[r2SCAN meta-GGA] rhombohedral Zn3HgCd3Te7 (R3m), vanadium atom occupying a Zn lattice site (site 1 of 3), substitution level 1/9: substitution energy = 0.72 eV
[HSE06 hybrid DFT] rhombohedral Zn6S5Se (R3): volume = 20.5 Å³ per atom
[r²SCAN+rVV10] orthorhombic Co2LaAsN (Cmcm), (1 0 0) face, 7.5 Å thick layer: net magnetic moment = 0.46 μB per atom
[HSE06 hybrid DFT] CsCl-type AlIr, Pd atom occupying an Ir lattice site, substitution level 1/16: density of states within about 0.4 eV of the Fermi level = 0.224 states/eV per atom
[M08-HX] Cs2NaUCl6 (Fm-3m), Br substituting for Cl, 1 in 18: theoretical widest gap near the Fermi level = 4.520 eV, net spin moment of the cell = 9 μB, largest spin moment on one atom = 2.930 μB
[HSE06@PBE] cubic RuSe2, (0 0 1) face, 6.0 Å thick layer: electron affinity = 4.10 eV
[r2SCAN meta-GGA] RbVN2 (Fd-3m), neutral V vacancy, 32-atom cell: theoretical gap between filled and empty levels = 0.000 eV
[MS0] monoclinic Hg3Pb3SeTe2S3 (Cm): theoretical band gap = 0.61 eV